DFT results

lithium silver chloride (LiAg₅Cl₆) [C2/m, no. 12] was studied in r2SCAN meta-GGA, where its theoretical least direct gap equals 1.83 eV.

BaNdGaO4 [P212121] was studied in HSE06 hybrid DFT (remark: 4f levels left out), where its theoretical least direct gap equals 5.49 eV.